Relaxed structures from a DFT study of interstitial H near the interface of ZrO2/SiO2 on Si(001)

They can include metastable forms and reference structures, such as a clean host or a free molecule. Learned potentials proposed many of the starting structures, and made any amorphous part.

A periodic cell (H5O130Si122Zr33, charge -1), relaxed in r2SCAN:
290
Lattice="10.8885 0 0 0 10.8885 0 1.0815 -0.3679 38.1182" pbc="T T T"
O 2.883 2.72 0.171
O 8.347 8.104 0.232
Si 4.057 3.853 0.295
Si 9.482 9.269 0.281
Si 1.614 1.729 0.431
Si 2.025 7.042 0.385
Si 4.134 9.376 0.434
Si 7.22 6.968 0.517
Si 7.534 1.795 0.576
Si 9.213 3.573 0.622
Si 2.856 0.044 1.625
Si 0.272 8.148 1.555
Si 8.509 0.02 1.731
Si 5.704 2.781 1.666
Si 3.055 5.459 1.733
Si 8.337 5.378 1.812
Si 5.662 8.193 1.771
Si 0.131 2.759 1.876
Si 4.307 1.369 2.987
Si 9.82 6.787 3.01
Si 1.566 9.522 3.016
Si 1.597 4.149 3.09
Si 4.373 6.793 3.147
Si 7.069 9.568 3.07
Si 9.817 1.286 3.213
Si 6.962 4.094 3.178
Si 5.665 0.022 4.404
Si 2.969 2.728 4.393
Si 2.949 8.18 4.407
Si 8.444 8.158 4.388
Si 8.386 2.697 4.462
Si 0.251 5.483 4.458
Si 0.295 10.827 4.511
Si 5.682 5.457 4.554
Si 1.65 1.359 5.808
Si 7.023 1.35 5.806
Si 4.294 4.066 5.823
Si 9.776 4.08 5.796
Si 1.609 6.833 5.805
Si 7.101 6.824 5.824
Si 4.327 9.531 5.785
Si 9.779 9.484 5.817
Si 8.407 -0.018 7.137
Si 2.997 0.006 7.183
Si 0.26 2.716 7.153
Si 5.683 2.718 7.165
Si 8.438 5.438 7.187
Si 2.954 5.457 7.157
Si 0.251 8.147 7.19
Si 5.708 8.178 7.16
Si 9.767 1.344 8.498
Si 1.611 4.098 8.518
Si 7.051 4.067 8.527
Si 4.346 6.79 8.514
Si 1.622 9.512 8.528
Si 7.078 9.528 8.532
Si 4.365 1.363 8.55
Si 9.794 6.791 8.565
Si 5.748 0.008 9.898
Si 11.108 -0.035 9.857
Si 8.404 2.689 9.88
Si 3.009 2.769 9.865
Si 5.7 5.431 9.892
Si 11.149 5.425 9.915
Si 3.008 8.159 9.883
Si 8.419 8.157 9.911
Si 1.619 1.363 11.102
Si 9.741 4.062 11.231
Si 1.645 6.798 11.247
Si 4.417 9.508 11.227
Si 7.087 1.338 11.318
Si 4.373 4.086 11.306
Si 7.047 6.79 11.262
Si 9.762 9.519 11.297
Si 3.025 0.057 12.421
Si 11.131 2.643 12.47
Si 8.391 5.426 12.62
Si 3.023 5.495 12.644
Si 11.17 8.153 12.604
Si 8.392 -0.058 12.734
Si 5.74 2.709 12.69
Si 5.75 8.163 12.675
Si 1.6 4.018 13.765
Si 1.732 9.582 13.774
Si 4.346 1.274 13.943
Si 9.857 1.307 13.957
Si 9.806 6.781 13.952
Si 7.07 4.081 14.091
Si 4.321 6.895 14.086
Si 7.086 9.453 14.209
Si 2.712 2.481 15.098
Si 11.008 5.167 15.124
Si 0.626 0.161 15.194
Si 8.805 2.933 15.244
Si 3.345 8.752 15.252
Si 5.165 10.376 15.271
Si 5.914 5.745 15.364
Si 8.346 7.801 15.512
O 1.643 1.362 15.631
O 9.889 4.086 15.7
O 7.138 6.742 15.778
H 0.899 5.838 16.184
O 3.201 3.264 16.426
O 8.322 2.122 16.575
O 11.263 10.222 16.586
H 5.42 -0.059 16.668
O 2.556 8.635 16.712
O 5.184 5.44 16.785
O 9.036 7.99 16.99
Si 1.361 9.359 17.573
O 6.59 3.545 17.783
Si 2.658 3.37 17.962
O 1.146 3.972 17.957
Si 7.965 2.712 18.05
Si 5.412 4.598 18.145
O 10.279 5.897 18.121
Si 9.91 7.462 18.278
O 11.317 8.263 18.291
O 2.708 1.9 18.608
O 9.328 3.447 18.559
O 3.921 4.17 18.643
O 2.061 10.271 18.7
Si 10.65 4.445 18.804
O 7.463 1.562 19.048
O 6.085 5.437 19.352
Si 2.084 0.766 19.555
O 9.089 7.784 19.66
O 11.443 1.213 19.883
O 6.627 10.117 20.019
H 9.265 5.355 20.099
Si 7.527 0.565 20.314
O 11.22 4.286 20.302
O 9.116 0.25 20.486
O 2.939 0.593 20.908
Si 6.295 5.168 20.933
Si 10.389 1.042 21.079
Si 9.203 8.005 21.271
Zr 5.913 8.828 21.345
O 5.154 4.127 21.456
O 6.166 6.669 21.548
O 7.662 4.63 21.58
O 7.057 1.221 21.705
Zr 9.77 4.534 21.655
O 3.181 5.783 21.735
O 10.297 9.052 21.661
O 9.952 2.399 21.906
O 4.047 8.273 21.957
O 7.796 8.507 22.007
O 2.751 3.162 22.226
O 9.41 6.641 22.181
O 1.463 7.704 22.226
Si 3.794 4.377 22.254
O 11.115 0.344 22.364
Si 2.935 7.204 22.453
O 5.331 10.303 22.633
Zr 3.081 1.051 22.84
O 11.268 4.869 23.181
Zr 11.522 9.272 23.201
Zr 7.53 6.515 23.275
O 2.54 9.972 23.38
Zr 6.529 0.881 23.603
O 4.831 1.979 23.66
O 1.57 1.835 23.879
O 3.794 4.606 23.911
Zr 10.372 1.598 23.971
O 6.382 4.983 23.965
O 8.351 1.993 24.093
O 8.809 4.862 24.057
O 3.26 7.213 24.121
O 5.827 7.597 24.084
Zr 1.778 3.871 24.225
Zr 4.399 9.193 24.204
Zr 10.351 6.061 24.743
O 10.567 -0.225 24.801
O 8.604 7.431 24.8
O 11.386 7.89 24.771
O 6.192 10.155 24.958
Zr 7.492 3.636 25.133
Zr 4.974 5.962 25.089
O 3.677 0.342 25.18
O 10.913 3.113 25.327
O 6.522 1.69 25.639
O 1.295 5.506 25.551
Zr 4.479 2.246 25.82
O 2.655 3.07 26.006
O 5.539 4.036 26.1
Zr 2.061 7.332 26.114
O 3.67 8.764 26.122
O 6.614 6.312 26.463
O 3.679 6.038 26.633
O 8.547 9.788 26.585
O 9.719 6.048 26.667
Zr 6.757 -0.197 26.841
Zr 8.239 7.598 26.808
Zr 10.465 10.442 26.872
O 1.426 0.812 26.993
O 1.24 9.16 26.99
Zr 2.995 10.487 27.006
O 7.946 3.769 27.059
O 9.877 1.485 27.156
Zr 0.882 2.764 27.218
O 4.66 0.924 27.476
O 6.42 8.872 27.687
Zr 6.441 4.927 28.022
O 9.93 7.999 28.101
O 1.789 6.87 28.181
O 7.228 1.147 28.321
O 10.348 3.961 28.318
Zr 8.852 2.515 28.546
O 2.19 3.789 28.453
O 4.841 3.692 28.64
Zr 3.295 5.5 28.628
O 7.98 6.206 28.671
Zr 9.919 5.924 28.834
O 5.146 6.423 28.996
O 2.774 9.666 28.995
O 10.57 10.374 29.015
Zr 11.673 8.558 29.109
Zr 5.557 1.881 29.355
O 11.714 1.91 29.538
Zr 5.744 8.354 29.533
O 7.248 3.475 29.574
O 5.358 10.516 29.837
O 3.664 1.512 30.047
O 10.973 7.016 30.273
Zr 2.298 2.988 30.354
O 9.186 1.867 30.464
O 2.803 5.147 30.534
O 7.357 8.238 30.557
Zr 3.531 10.361 30.677
Zr 10.839 0.512 30.753
O 9.512 4.648 30.937
O 0.942 9.408 31.04
O 4.399 8.496 31.091
O 5.815 2.487 31.435
Zr 7.883 3.258 31.574
O 1.904 0.905 31.804
O 1.025 3.696 31.876
Si 7.666 8.443 32.127
O 3.5 3.421 32.232
Si 10.546 4.52 32.156
O 7.04 4.963 32.27
Zr 11.13 7.922 32.307
O 9.131 7.904 32.419
O 9.838 0.076 32.474
O 2.382 7.244 32.452
O 7.397 9.987 32.512
Zr 2.488 5.207 32.643
Si 4.802 2.616 32.7
O 11.189 5.855 32.791
O 7.793 1.737 32.858
O 3.152 9.868 32.904
O 6.481 7.616 32.963
Si 8.37 0.261 33.12
O 4.213 1.153 33.112
Si 2.703 0.51 33.179
O 4.709 5.963 33.182
Zr 4.046 7.996 33.161
O 9.756 3.622 33.296
Si 6.355 5.966 33.297
O 5.419 3.326 34.041
O 11.184 8.732 34.141
O 1.893 0.806 34.516
O 2.383 5.221 34.621
O 8.242 0.072 34.749
O 7.177 5.854 34.711
Si 9.974 3.459 34.939
O 3.38 7.636 35.034
O 11.496 2.905 35.305
O 8.787 2.521 35.48
O 3.473 2.559 35.548
O 9.624 4.927 35.517
O 9.239 7.484 35.458
Si 1.944 1.972 35.645
Si 5.102 2.808 35.564
Si 2.41 6.468 35.644
Si 10.738 8.152 35.566
O 6.191 1.584 35.73
Si 8.47 6.074 35.676
Si 7.804 1.254 35.757
O 11.797 6.996 35.967
O 5.439 3.814 36.813
O 10.794 9.241 36.808
O 1.87 1.269 37.112
O 2.86 5.887 37.103
O 7.849 6.01 37.182
O 8.152 0.78 37.259
H 5.871 9.577 37.345
H 10.793 3.64 37.422
O 4.141 7.867 38.078

A periodic cell (H5O130Si122Zr33, charge -1), relaxed in r2SCAN:
290
Lattice="10.8885 0 0 0 10.8885 0 1.0815 -0.3679 38.1182" pbc="T T T"
O 2.849 2.745 0.185
O 8.304 8.132 0.235
Si 4.033 3.865 0.308
Si 9.456 9.28 0.288
Si 1.587 1.744 0.441
Si 1.993 7.05 0.397
Si 4.088 9.396 0.444
Si 7.191 6.984 0.516
Si 7.506 1.808 0.588
Si 9.174 3.59 0.631
Si 2.814 0.062 1.641
Si 0.231 8.152 1.566
Si 8.475 0.031 1.74
Si 5.667 2.787 1.677
Si 3.021 5.471 1.745
Si 8.294 5.396 1.821
Si 5.62 8.205 1.766
Si 0.091 2.772 1.879
Si 4.258 1.389 3.002
Si 9.768 6.806 3.024
Si 1.513 9.54 3.024
Si 1.548 4.169 3.095
Si 7.019 9.586 3.07
Si 9.769 1.308 3.222
Si 6.912 4.114 3.185
Si 4.326 6.817 3.154
Si 5.612 0.036 4.411
Si 2.911 2.748 4.402
Si 2.894 8.2 4.414
Si 8.384 8.177 4.395
Si 0.238 -0.043 4.52
Si 8.331 2.717 4.469
Si 0.197 5.498 4.466
Si 5.626 5.477 4.56
Si 1.585 1.383 5.816
Si 6.959 1.375 5.812
Si 4.228 4.094 5.83
Si 9.713 4.103 5.805
Si 7.035 6.848 5.833
Si 1.546 6.857 5.811
Si 9.712 9.51 5.824
Si 4.264 9.554 5.793
Si 8.337 0.008 7.145
Si 2.926 0.028 7.19
Si 5.61 2.741 7.168
Si 11.078 2.736 7.163
Si 2.884 5.481 7.166
Si 8.367 5.46 7.193
Si 5.637 8.201 7.169
Si 11.068 8.168 7.193
Si 9.688 1.372 8.511
Si 1.531 4.127 8.525
Si 6.97 4.094 8.53
Si 4.266 6.82 8.525
Si 1.541 9.54 8.53
Si 6.999 9.559 8.537
Si 4.284 1.394 8.556
Si 9.715 6.819 8.57
Si 5.663 0.041 9.9
Si 11.024 -0.014 9.865
Si 8.315 2.717 9.889
Si 2.919 2.794 9.873
Si 11.06 5.449 9.921
Si 5.618 5.456 9.897
Si 2.918 8.189 9.89
Si 8.337 8.188 9.912
Si 1.52 1.393 11.113
Si 9.642 4.096 11.241
Si 4.32 9.552 11.226
Si 6.993 1.37 11.328
Si 4.284 4.115 11.308
Si 1.546 6.83 11.251
Si 6.959 6.827 11.26
Si 9.671 9.546 11.308
Si 2.929 0.096 12.435
Si 11.009 2.659 12.479
Si 2.925 5.523 12.636
Si 8.295 5.472 12.63
Si 11.069 8.176 12.621
Si 8.292 -0.031 12.741
Si 5.644 2.744 12.7
Si 5.648 8.201 12.658
Si 1.488 4.046 13.74
Si 1.626 9.619 13.777
Si 4.244 1.319 13.963
Si 9.727 1.338 13.99
Si 9.694 6.823 13.99
Si 6.959 4.14 14.09
Si 4.214 6.944 14.059
Si 6.966 9.485 14.202
Si 2.582 2.519 15.094
Si 10.904 5.181 15.116
Si 0.51 0.185 15.203
Si 3.24 8.786 15.248
Si 8.661 2.978 15.267
Si 5.056 10.412 15.278
Si 5.776 5.796 15.358
Si 8.199 7.849 15.531
O 1.527 1.389 15.629
O 9.808 4.083 15.711
O 7.011 6.769 15.812
H 0.832 5.805 16.179
O 3.002 3.335 16.425
O 8.085 2.23 16.588
O 11.164 10.242 16.598
H 5.327 -0.041 16.677
O 4.953 5.509 16.726
O 2.458 8.655 16.71
O 8.86 8.111 17.017
Si 1.255 9.36 17.573
O 6.332 3.644 17.764
O 9.994 5.91 17.944
Si 2.521 3.383 17.976
Si 7.701 2.814 18.076
O 0.978 3.936 18.063
Si 5.193 4.755 18.146
Si 9.766 7.488 18.236
O 11.205 8.23 18.239
O 9.127 3.508 18.519
O 2.636 1.895 18.577
O 3.716 4.253 18.649
Si 10.426 4.494 18.636
O 1.94 10.262 18.722
O 7.294 1.567 19.004
O 5.754 5.712 19.306
Si 2.058 0.762 19.561
O 9.048 7.662 19.7
H 7.122 3.974 19.9
O 0.572 1.277 19.964
O 6.676 10.092 20.03
O 10.671 4.788 20.193
Si 7.486 0.603 20.283
O 9.097 0.366 20.427
Si 6.5 5.071 20.709
O 2.956 0.582 20.885
Si 10.368 1.065 21.113
Si 9.316 8.017 21.279
Zr 6.034 8.737 21.329
O 6.38 6.662 21.423
O 5.363 4.173 21.535
O 10.481 9.043 21.469
O 7.061 1.251 21.694
O 7.893 4.892 21.721
O 3.283 5.739 21.768
O 10.053 2.462 21.936
Zr 9.863 4.516 21.931
O 4.157 8.238 21.989
O 7.939 8.56 22.054
O 2.929 3.148 22.236
O 1.573 7.669 22.22
Si 3.981 4.368 22.28
O 9.594 6.708 22.254
O 10.984 0.3 22.413
Si 3.041 7.163 22.465
O 5.398 10.286 22.628
Zr 3.215 1.032 22.814
Zr 0.712 9.231 23.148
O 11.415 4.856 23.216
Zr 7.618 6.493 23.207
O 2.587 9.97 23.341
Zr 6.622 0.837 23.596
O 4.947 1.959 23.68
O 1.653 1.806 23.797
O 3.933 4.577 23.949
O 6.536 4.974 24.033
O 5.914 7.566 24.033
Zr 10.471 1.53 24.066
O 8.457 1.939 24.089
O 8.981 4.783 24.072
O 3.352 7.185 24.135
Zr 4.485 9.165 24.17
Zr 1.925 3.826 24.251
Zr 10.448 6.064 24.795
O 8.686 7.371 24.834
O 11.494 7.87 24.754
O 10.702 10.601 24.851
O 6.264 10.122 24.966
Zr 5.096 5.953 25.11
O 3.747 0.324 25.164
Zr 7.599 3.592 25.156
O 11.052 3.077 25.347
O 6.635 1.661 25.642
O 1.403 5.484 25.572
Zr 4.593 2.217 25.818
O 2.759 3.023 26.009
O 5.648 4.004 26.131
Zr 2.169 7.312 26.116
O 3.767 8.746 26.11
O 6.684 6.314 26.508
O 3.785 6.018 26.646
O 8.627 9.758 26.588
O 9.825 6.028 26.703
Zr 6.84 -0.222 26.845
Zr 8.322 7.576 26.824
Zr 10.547 10.391 26.911
O 1.508 0.783 27.017
O 1.337 9.13 27.001
Zr 3.084 10.464 26.991
O 9.951 1.454 27.144
O 8.049 3.755 27.074
Zr 0.976 2.732 27.247
O 4.754 0.895 27.47
O 6.492 8.863 27.707
Zr 6.527 4.906 28.043
O 10.027 7.997 28.109
O 1.89 6.853 28.194
O 7.308 1.123 28.332
O 10.435 3.933 28.336
O 2.285 3.762 28.457
Zr 8.939 2.482 28.553
Zr 3.387 5.479 28.638
O 4.926 3.679 28.663
O 8.074 6.182 28.689
Zr 10.008 5.899 28.856
O 5.23 6.404 29.023
O 2.871 9.646 28.995
O 10.66 10.358 29.039
Zr 0.886 8.533 29.121
Zr 5.634 1.856 29.369
O 0.897 1.895 29.543
Zr 5.8 8.346 29.544
O 7.332 3.446 29.581
O 5.43 10.516 29.863
O 3.732 1.503 30.048
O 11.059 7.002 30.286
Zr 2.365 2.977 30.366
O 9.267 1.852 30.478
O 2.857 5.136 30.539
O 7.417 8.229 30.558
Zr 3.593 10.355 30.686
Zr 10.914 0.498 30.772
O 9.581 4.643 30.938
O 4.458 8.492 31.108
O 1.033 9.395 31.053
O 5.88 2.478 31.447
Zr 7.952 3.246 31.58
O 1.973 0.901 31.81
O 1.083 3.685 31.889
Si 7.726 8.426 32.129
O 3.559 3.413 32.234
Si 10.607 4.516 32.163
O 7.091 4.949 32.264
Zr 11.192 7.917 32.317
O 9.191 7.883 32.414
O 9.9 0.055 32.486
O 2.437 7.239 32.463
O 7.46 9.969 32.521
Zr 2.548 5.201 32.649
Si 4.862 2.612 32.708
O 11.249 5.849 32.8
O 7.858 1.721 32.858
O 3.213 9.865 32.924
O 6.537 7.601 32.96
Si 8.43 0.245 33.129
O 4.272 1.152 33.129
Si 2.763 0.507 33.192
O 4.756 5.954 33.177
Zr 4.1 7.992 33.174
O 9.796 3.624 33.296
Si 6.402 5.951 33.29
O 5.458 3.333 34.053
O 11.217 8.735 34.148
O 1.93 0.806 34.514
O 2.427 5.215 34.628
O 7.212 5.838 34.707
O 8.281 0.069 34.758
Si 10.002 3.459 34.942
O 3.424 7.625 35.044
O 11.523 2.906 35.305
O 8.812 2.522 35.476
O 9.653 4.926 35.522
O 9.265 7.48 35.457
Si 1.968 1.971 35.645
O 3.499 2.554 35.551
Si 5.127 2.809 35.571
Si 2.441 6.464 35.648
Si 10.762 8.152 35.569
O 6.215 1.585 35.727
Si 8.497 6.07 35.678
Si 7.829 1.255 35.755
O 11.827 7 35.962
O 5.446 3.809 36.829
O 10.8 9.237 36.816
O 1.87 1.271 37.111
O 2.865 5.883 37.115
O 7.857 6.012 37.176
O 8.159 0.789 37.263
H 10.752 3.65 37.428
H 5.818 9.602 37.352
O 4.086 7.894 38.092

A periodic cell (H5O130Si122Zr33, charge -1), relaxed in r2SCAN:
290
Lattice="10.8885 0 0 0 10.8885 0 1.0815 -0.3679 38.1182" pbc="T T T"
O 2.845 2.743 0.162
O 8.303 8.126 0.221
Si 4.026 3.866 0.301
Si 9.448 9.28 0.291
Si 1.585 1.742 0.436
Si 1.988 7.05 0.403
Si 4.086 9.39 0.426
Si 7.188 6.981 0.516
Si 7.502 1.806 0.587
Si 9.172 3.586 0.619
Si 2.815 0.057 1.623
Si 0.228 8.155 1.56
Si 8.471 0.031 1.737
Si 5.664 2.79 1.665
Si 3.021 5.47 1.74
Si 8.297 5.391 1.809
Si 5.616 8.204 1.755
Si 0.09 2.772 1.867
Si 4.258 1.386 2.983
Si 9.769 6.802 3.009
Si 1.516 9.541 3.011
Si 1.547 4.167 3.082
Si 4.329 6.815 3.145
Si 7.015 9.583 3.058
Si 9.771 1.306 3.211
Si 6.913 4.112 3.171
Si 5.61 0.035 4.393
Si 2.912 2.744 4.382
Si 0.198 5.498 4.45
Si 2.894 8.198 4.399
Si 8.385 8.174 4.374
Si 0.242 -0.044 4.505
Si 8.333 2.716 4.454
Si 5.631 5.475 4.545
Si 1.59 1.383 5.796
Si 6.961 1.371 5.79
Si 4.232 4.088 5.807
Si 9.715 4.103 5.785
Si 7.041 6.848 5.812
Si 1.547 6.854 5.792
Si 9.713 9.505 5.799
Si 4.265 9.553 5.774
Si 8.339 0.001 7.117
Si 5.613 2.736 7.145
Si 11.084 2.738 7.137
Si 2.889 5.477 7.138
Si 5.642 8.199 7.143
Si 2.93 0.029 7.167
Si 8.373 5.462 7.17
Si 11.067 8.167 7.169
Si 4.291 1.388 8.534
Si 9.693 1.367 8.471
Si 1.541 4.124 8.499
Si 6.974 4.096 8.497
Si 4.272 6.815 8.491
Si 9.719 6.819 8.549
Si 1.542 9.539 8.499
Si 7.002 9.556 8.512
Si 11.028 -0.011 9.83
Si 8.322 2.715 9.838
Si 2.932 2.793 9.848
Si 2.924 8.188 9.845
Si 5.665 0.03 9.88
Si 5.621 5.452 9.865
Si 11.077 5.454 9.89
Si 8.335 8.185 9.89
Si 1.535 1.384 11.077
Si 9.658 4.083 11.182
Si 1.567 6.838 11.215
Si 6.952 6.82 11.234
Si 4.318 9.53 11.199
Si 7.001 1.38 11.28
Si 4.294 4.115 11.285
Si 9.673 9.554 11.269
Si 2.933 0.08 12.403
Si 11.031 2.664 12.429
Si 2.942 5.533 12.611
Si 8.316 5.453 12.56
Si 5.626 8.178 12.645
Si 11.083 8.188 12.566
Si 8.289 -0.013 12.69
Si 5.656 2.736 12.67
Si 1.492 4.066 13.695
Si 1.624 9.621 13.757
Si 4.247 1.307 13.926
Si 9.752 1.343 13.926
Si 9.695 6.827 13.887
Si 6.996 4.133 14.04
Si 4.209 6.916 14.096
Si 6.944 9.508 14.127
Si 2.604 2.545 15.035
Si 10.918 5.228 15.063
Si 0.522 0.216 15.175
Si 8.723 2.995 15.201
Si 5.853 5.781 15.341
Si 3.184 8.762 15.267
Si 5.03 10.391 15.255
Si 8.23 7.911 15.391
O 1.53 1.44 15.577
O 9.835 4.119 15.664
O 7.034 6.834 15.701
H 0.853 5.854 16.116
O 3.088 3.357 16.359
O 8.211 2.221 16.544
H 5.339 -0.042 16.641
O 11.15 10.323 16.574
O 9.03 8.255 16.741
O 2.336 8.61 16.685
O 5.206 5.375 16.78
Si 1.1 9.304 17.555
Si 2.653 3.324 17.92
O 6.56 3.523 18.024
O 10.292 5.935 18.006
Si 7.971 2.726 18.065
O 1.155 3.923 18.114
Si 5.378 4.609 18.184
H 8.13 6.766 18.212
Si 9.488 7.412 18.2
O 10.989 8.28 18.224
O 2.718 1.792 18.419
O 9.322 3.501 18.521
O 3.897 4.099 18.64
Si 10.612 4.521 18.662
O 1.866 10.194 18.698
O 7.659 1.476 19.017
Si 2.076 0.722 19.431
O 5.909 5.552 19.387
O 9.166 7.889 19.846
O 0.631 1.35 19.881
O 6.806 10.088 20.054
Si 7.675 0.554 20.33
O 10.802 4.708 20.265
O 9.257 0.258 20.629
O 3.004 0.575 20.755
Si 6.398 5.164 20.881
Si 10.554 1.064 21.123
O 7.862 4.539 21.143
Zr 6.036 8.768 21.305
Si 9.232 8.043 21.409
O 5.308 4.121 21.524
O 6.372 6.615 21.615
O 7.133 1.262 21.677
O 3.273 5.762 21.762
Zr 9.775 4.496 21.857
O 10.132 2.414 21.989
O 4.185 8.221 21.997
O 10.244 9.082 22.022
O 2.826 3.166 22.149
Si 3.899 4.351 22.246
O 9.392 6.604 22.225
O 1.573 7.729 22.245
O 7.822 8.532 22.19
O 11.406 0.37 22.338
Si 3.036 7.188 22.475
O 5.502 10.22 22.616
Zr 3.053 1.055 22.67
O 11.325 4.834 23.24
Zr 0.784 9.269 23.295
Zr 7.587 6.612 23.434
O 2.714 10.001 23.367
Zr 6.601 0.856 23.55
O 4.828 1.847 23.611
O 1.689 1.866 23.915
O 3.888 4.53 23.916
Zr 10.495 1.585 24.039
O 6.477 4.969 23.957
O 8.462 1.982 24.099
O 8.878 4.864 24.055
O 3.347 7.174 24.146
O 5.898 7.574 24.206
Zr 4.501 9.201 24.225
Zr 1.88 3.87 24.276
O 10.713 -0.236 24.835
Zr 10.434 6.049 24.829
O 11.504 7.855 24.828
O 8.738 7.46 24.902
O 6.279 10.147 24.963
Zr 5.039 5.898 25.119
Zr 7.552 3.603 25.161
O 3.765 0.27 25.3
O 10.994 3.093 25.368
O 6.578 1.682 25.586
O 1.382 5.477 25.599
Zr 4.523 2.172 25.777
O 2.735 3.058 26.047
O 5.609 3.991 26.105
Zr 2.168 7.309 26.172
O 3.75 8.727 26.161
O 6.716 6.266 26.473
O 8.637 9.781 26.623
O 3.768 5.992 26.671
O 9.797 6.006 26.726
Zr 6.841 -0.21 26.843
Zr 8.315 7.592 26.898
Zr 10.557 10.424 26.924
O 1.324 9.134 27.046
O 1.518 0.788 27.051
O 8.021 3.737 27.076
Zr 3.085 10.449 27.079
O 9.959 1.464 27.174
Zr 0.968 2.736 27.27
O 4.756 0.939 27.508
O 6.504 8.863 27.706
Zr 6.517 4.906 28.042
O 1.889 6.853 28.228
O 10 7.964 28.154
O 7.302 1.135 28.318
O 10.419 3.932 28.353
O 2.259 3.762 28.496
Zr 8.927 2.484 28.573
O 4.909 3.709 28.673
Zr 3.387 5.465 28.679
O 8.046 6.184 28.707
Zr 9.984 5.881 28.897
O 5.225 6.419 29.018
O 10.636 10.348 29.042
O 2.848 9.627 29.069
Zr 0.86 8.524 29.158
Zr 5.616 1.873 29.352
O 0.87 1.886 29.561
O 7.313 3.448 29.583
Zr 5.796 8.348 29.557
O 5.434 10.512 29.858
O 3.723 1.501 30.055
O 11.053 6.974 30.308
Zr 2.342 2.958 30.392
O 9.238 1.846 30.492
O 2.864 5.12 30.57
O 7.411 8.216 30.57
Zr 3.621 10.361 30.725
Zr 10.888 0.485 30.789
O 9.557 4.643 30.94
O 4.475 8.492 31.131
O 0.957 9.384 31.081
O 5.85 2.488 31.442
Zr 7.92 3.238 31.595
O 1.953 0.887 31.813
O 1.053 3.678 31.896
Si 7.706 8.413 32.145
Si 10.578 4.507 32.171
O 3.52 3.386 32.266
O 7.07 4.947 32.265
Zr 11.167 7.9 32.349
O 9.168 7.866 32.433
O 9.871 0.066 32.502
O 2.42 7.224 32.469
O 7.438 9.958 32.525
Si 4.84 2.595 32.712
Zr 2.522 5.185 32.674
O 11.223 5.831 32.823
O 7.81 1.709 32.861
O 3.185 9.847 32.927
O 6.515 7.59 32.972
Si 8.397 0.24 33.139
O 4.261 1.119 33.104
Si 2.741 0.491 33.198
O 4.737 5.94 33.193
Zr 4.08 7.973 33.193
O 9.758 3.609 33.291
Si 6.383 5.94 33.302
O 5.446 3.313 34.05
O 11.2 8.736 34.16
O 1.913 0.794 34.518
O 2.406 5.208 34.645
O 7.197 5.824 34.711
O 8.249 0.059 34.764
Si 9.977 3.447 34.941
O 3.401 7.616 35.054
O 11.502 2.894 35.287
O 3.48 2.55 35.534
O 8.785 2.512 35.472
O 9.639 4.917 35.513
O 9.249 7.473 35.454
Si 1.949 1.966 35.645
Si 5.108 2.803 35.575
Si 10.742 8.151 35.582
O 6.191 1.574 35.736
Si 8.484 6.062 35.682
Si 2.419 6.458 35.667
Si 7.804 1.245 35.766
O 11.805 6.994 35.968
O 5.431 3.815 36.816
O 10.786 9.242 36.816
O 1.857 1.27 37.107
O 2.845 5.874 37.126
O 7.847 6.004 37.177
O 8.147 0.778 37.265
H 5.813 9.588 37.329
H 10.745 3.64 37.412
O 4.084 7.885 38.075
